intermetallic In3Sn (space group #139) was studied in PET-OMat-S (machine-learned potential) (remark: doubtful: the cell and its end members may not have kept one structure), where its energy of mixing from In and Sn in the I4/mmm structure equals -18.62 meV/atom.